r2SCAN+rVV10 predicts that the reaction AlH3(NMe3) → AlH2(NMe3)* + H* (AlH3(NMe3) = trihydrido(trimethylamine)aluminium) on bare ruthenium(0001) (1.01 nm² cell) has an Al–H separation at the saddle point for the bond that breaks of 2.52 angstrom, a lower bound on the imaginary frequency of the transition state of 454 1/cm and a ZPE contribution to the energy of the transition state measured from the separated reactants of -0.03 eV.